crystal, space group, system, method, ΔEf [eV atom⁻¹], expt.
La4Te3, I-43d, -, r²SCAN+rVV10, -1.55, -
LuCdCCl, P3̄m1, -, r²SCAN+rVV10, -0.83, -
BaSi3, I4/mmm, -, r²SCAN, -0.18, -
BaRhSi (barium rhodium silicide), Pnma, -, r²SCAN, -0.73, -
Lu₄Nb₃O₁₂(AsO₄), C2, -, r²SCAN, -3.21, -
Ca₆Ge₂Se₃S₅, R3m, -, HSE, -1.76, -
intermetallic Nb₅Pt₃, Pmn2₁, -, r²SCAN, -0.51, -
In₂(C₂O₄)(SeO₃)₂·4H₂O, P1̄, -, r²SCAN+rVV10, -1.21, -
Rb₂U₂O₇ (rubidium uranium oxide), C2/m, -, r²SCAN, -3.02, "Rb2U2O7 (phase not stated): formation enthalpy -3232 kJ/mol (298.15 K, solution calorimetry)"
ThGe2, Cmcm, -, r²SCAN, -0.65, -
ScCuAs₂ (scandium copper arsenide), P4/nmm, -, r²SCAN+rVV10, -0.81, -
TiTcAs2, Pmc21, -, r²SCAN, -0.65, -
Rb4CdP2, R-3m, -, r²SCAN+rVV10, -0.43, -
K₃InBr₂Cl₂, Cmmm, -, r²SCAN+rVV10, -1.79, -
GeBrF, P2₁/c, -, r²SCAN+D4, -1.37, -
Ta2O5, I-4m2, -, r²SCAN, -3.03, Ta2O5 (phase not stated): formation enthalpy -3.0528 eV/atom
Zn₂Se₄O₉, C2, -, r²SCAN+rVV10, -1.02, -
cubic perovskite CsMgH₃, -, -, r²SCAN, -0.28, -
K2CdF4, I4/mmm, -, vdW-DF3-opt2, -2.62, -
ScIrAl, Cmcm, -, r²SCAN, -0.99, -
Cs₂Sn₂IBr₅, P4/mbm, -, r²SCAN+rVV10, -1.30, -
CoIrH6, R-3, no spin, r²SCAN, 0.20, -
SrHgS2, I41/amd, -, r²SCAN, -1.25, -
LiCN, Pmmn, -, r²SCAN, -0.28, LiCN (Pnma): formation enthalpy -0.418 eV/atom
RbAgCd₄As₂ (rubidium silver cadmium arsenide), R3̄m, -, GGA-PBE, -0.20, -
colquiriite-type LiCaGaF₆, -, -, r²SCAN, -3.44, -
YPaS2, R-3m, -, r²SCAN, -1.98, -
ScCuAsBr, P-3m1, -, r²SCAN, -1.18, -
intermetallic FeIr₇, P4/mmm, -, r²SCAN, -0.03, -
CsZnAs, C2/m, -, r²SCAN+rVV10, -0.56, -
CsAgPdCl₆ (cesium silver palladium chloride), F4̄3m, -, HSE, -0.82, -
intermetallic LiYRh₄, R3̄m, -, r²SCAN, -0.43, -